Crystal, Symmetry, Case, Functional, Remark, Result
butanal adsorbed on bare Co(0001), -, "molecular adsorption, coverage 1.19 nm⁻²", vdW-DF2, the same calculation in r2SCAN+rVV10 missed its lab check, adsorption energy (negative if bound) -0.47 eV
rock-salt magnesium oxide, -, "arsenic hopping between interstitial positions, path: the lowest for long-range travel, charge -1", DFT-r2SCAN, a rival form or path lies close; it may have changed its form; not checked against measurements, migration barrier at -2% biaxial strain in the (001) plane in the most favourable orientation 0.854 eV; migration barrier at +2% biaxial strain in the (001) plane in the most favourable orientation 0.709 eV
isolated neutral Rh–Xe diatomic system, -, lowest-energy spin-unrestricted solution found, scalar-relativistic r²SCAN, -, net number of unpaired spins (2.4 Å apart) 1; net number of unpaired spins (2.6 Å apart) 1
"Ge(100)-(2×1), with one F on each dimer atom", -, "etch step (*Ge)2(*GeF)GeF + HF(g) → (*Ge)(*GeF)GeF2 + *GeH (HF breaking the Ge-Ge back bond), 1.28 nm² cell", rev-vdW-DF2//r²SCAN+rVV10, r2SCAN+rVV10 missed its lab check on barriers, activation barrier (from the adsorbed state) 1.60 eV; transition-state energy (relative to the separated reactants) 1.11 eV; reverse barrier 0.86 eV
amorphous ternary oxide containing indium and gallium in a mole ratio of 3 to 1, -, "O atom (neighbours In at 2.10 Å (which has 6 O), In at 2.13 Å (5 O), In at 2.20 Å (6 O), In at 2.48 Å (6 O); 2.49 Å from the defect) at interstitial H (charge -1; as H on metal; nearest metals In at 1.8 Å, In at 2.0 Å, Ga at 2.8 Å, In at 3.0 Å and Ga at 3.7 Å)", HSE06 ΔSCF on r²SCAN geometries, "not checked against measurements; a learned potential made the glass; usually not the lowest form at this charge; without the cell's charged background, about 0.2 eV higher per unit of positive charge", core-level O 1s binding-energy shift (relative to its element's mean in the defect-free film) -0.69 eV
gaseous BH3(NH3), -, name: amminetrihydridoboron, ωB97X-D3(BJ), -, zero-point energy 1.909 eV; lowest harmonic wavenumber 262 cm-1; highest harmonic wavenumber 3605 cm-1
a-SiO2 slab with 4.1 surface OH per nm², -, "reaction [C4H10O2Si]H* + Ru(EtCp)2 → [C4H10O2Si]Ru(EtCp)* + EtCpH (Ru(EtCp)2 = bis(ethylcyclopentadienyl)ruthenium) at a full inhibitor layer of butyltrihydroxysilane (bound by Si(nBu)(OH)3 + H* → SiC4H11O2* + H2O; 2.8 per nm²), in-plane cell area 1.45 nm², pressure of the gas 10 Pa", transition-state theory on HSE06-D3(BJ)//r²SCAN+rVV10, not checked against measurements; one patch of a glass that a learned potential made; the slab has a lower form; with estimated vibrations, Arrhenius activation energy of the reaction from the adsorbed state (250 °C) 2.16 eV; log10 of the rate constant of the reaction from the adsorbed state in s⁻¹ (250 °C) -9.8; log10 of the reverse rate constant in s⁻¹ (250 °C) 5.4; Arrhenius activation energy of desorption of the gaseous product (250 °C) 1.28 eV; log10 of the rate constant of desorption of the gaseous product in s⁻¹ (250 °C) 5.4; log10 of the reaction probability per collision (250 °C) -21.0
IrCl2(NH2) + Cl⁺ + 2e⁻ channel in the electron ionization of gas-phase IrCl3(NH2), -, -, PBE0-D3(BJ)//ωB97X-D3(BJ), not checked against measurements, thermochemical threshold energy at 0 K 15.43 eV
gaseous Rh(MeCp)(C2H4)2, -, name: bis(ethylene)(methylcyclopentadienyl)rhodium, B2GP-PLYP-D3(BJ)//ωB97X-D3(BJ), not checked against measurements; the ion is at best metastable, adiabatic electron affinity -0.28 eV; anion vertical detachment energy 0.39 eV
bare Mo(110), -, "Cl atom (in Cl3Si; bonded to Si, and to 2 Mo of the surface) of the adsorbed product of the step SiCl4 → SiCl3* + Cl*, coverage 0.89 per nm²", PBEsol ΔSCF on r²SCAN+rVV10 geometries, not checked against measurements; the product may have lower forms, "core-level Cl 2p3/2 binding-energy shift (relative to Cl bonded to Si in gaseous SiCl4, after adding the adsorbate-free surface's work function) -2.49 eV"
argutite (germanium dioxide), -, "gallium at the germanium position, charge state -1, free-carrier scattering neglected, defect concentration 1 × 10²⁰ cm⁻³, T = 300 K, RTA", HSE06 (partly with r²SCAN force constants) + T-matrix and Boltzmann transport, the same calculation in r2SCAN missed its lab check on dopants that give free carriers; the defect's scattering is probably a little low, phonon frequency (below which 50% of the heat is carried) 3.9 THz; phonon mean free path (below which 50% of the heat is carried) 73 nm
Ru(0001) with its terrace covered by 6.0 Cl per nm², -, "etch step *RuOCl + *Cl → RuOCl2(g) (the Ru is an adatom, and takes Cl from the terrace), in-plane supercell area: 1.01 nm2", RPBE//r²SCAN+rVV10, not checked against measurements; a higher saddle may lie on the way; the saddle may be that of another motion, activation barrier 0.22 eV; reverse barrier (from the adsorbed products) 0.26 eV
an O vacancy in amorphous Ga2O3, -, 180-atom sample no. 6, DD-PBE0 + transition-state theory with r²SCAN prefactors, a learned potential made the glass; not checked against measurements; corrected for the glass's own relaxation, "activation energy of the defect's diffusivity (charge +2, 100 to 400 °C) 1.83 eV; log10 of the diffusivity's Arrhenius prefactor in cm²/s (charge +2, 100 to 400 °C) -1.0"
wurtzite Al0.75Sc0.25N with hafnium substituted on 12.5% of cation sites and a compensating cation-vacancy concentration of 4.17% of cation sites, -, "cell and ions relaxed to zero stress, one Al28Sc12Hf6N48 SQS cell, single ferroelectric domain", DFT-HSE06, not checked against measurements, elastic constant C11 287 GPa; elastic constant C12 158 GPa; elastic constant C13 126 GPa; elastic constant C33 190 GPa; elastic constant C44 114 GPa
gadolinium substituted on the hafnium site at the 180° domain wall on (010) in ferroelectric Pca2_1 HfO2, -, "tetragonal mode in phase across the wall, in-register polar layers, -1 charge state, defect position (0, 0, 0) in nonpolar parent cell units, one defect every 53 Å² of wall", r²SCAN on r²SCAN+rVV10 geometries, "not checked against measurements; uncorrected for its images' field, which can attract the wall", binding energy to the wall (positive if they attract) 0.056 eV; size of its energy difference between the two domains 0.001 eV
Ta2N (ditantalum nitride), P-31m, nickel at the tantalum position, RPBE on r²SCAN geometries, not checked against measurements, solution energy (against bulk Ni and bulk Ta) 2.01 eV
wurtzite GaN with Mg on 12.5% of the cation sites and Hf on 12.5% of the cation sites, -, "stress-free, one quasi-random Ga36Mg6Hf6N48 cell", DFT-PBEsol, not checked against measurements, static permittivity perpendicular to c (at fixed strain) 10.64; static permittivity along c (at fixed strain) 13.02
zinc-blende gallium arsenide, -, "phosphorus in an interstitial position, charge state +1", DFT-r2SCAN, -, on-site force constant of P (softest direction) 7.2 eV/Å²; on-site force constant of P (intermediate direction) 12.6 eV/Å²; on-site force constant of P (stiffest direction) 14.8 eV/Å²
amorphous InGaZnO4 of low density (5.24 g/cm³), -, "O atom (bonded to 2 In and 1 Ga; 2.82 Å from the defect) at an O vacancy (charge 0; the missing O was bonded to 2 Ga and 2 Zn; nearest metals Ga at 1.5 Å, Ga at 1.6 Å, Zn at 2.5 Å, Zn at 3.3 Å and Zn at 3.6 Å)", LAK on r²SCAN geometries, such values missed their lab check; a learned potential made the glass, quadrupole coupling C_Q of ¹⁷O 4.24 MHz
NiCp adsorbed on Al/Ni-terminated NiAl(110) precovered with 3.7 I per nm², -, periodic surface cell of 1.64 square nanometres, rev-vdW-DF2, this method missed its lab check on clean surfaces, "formation energy (against Ni(s), CH4(g) and H2(g)) 4.84 eV"
HfF4(s), C2/c, etch reaction HfF4(s) + 3 CH3SH(g) → HfF(SCH3)3(g) + 3 HF(g), HSE06-D3(BJ)//r²SCAN+rVV10, only r2SCAN+rVV10 has a lab check's verdict, overall reaction energy per atom removed 4.85 eV
Mo3Si (trimolybdenum silicide), Pm-3n, -, DFT-r2SCAN, not checked against measurements, bulk ballistic conductance per area at 300 K (along [010]) 0.826 ×10¹⁵ S/m²
BeAu2, I4/mmm, "(001) single crystal, in-plane transport perpendicular to [100], fully diffuse surface scattering (p = 0)", r²SCAN + a Boltzmann size-effect model, not checked against measurements; its bulk resistivity comes from a calculation that missed its lab check, square-wire resistivity at 295 K (5 nm wide) 24.1 μΩ cm; square-wire resistivity at 295 K (10 nm wide) 16.3 μΩ cm; square-wire resistivity at 295 K (20 nm wide) 12.2 μΩ cm
the gas-phase dissociative electron attachment e⁻ + IrMeCl3 → IrCl3 + CH3⁻, -, -, r²SCAN-D4//ωB97X-D3(BJ), not checked against measurements, thermochemical threshold energy at 0 K 2.32 eV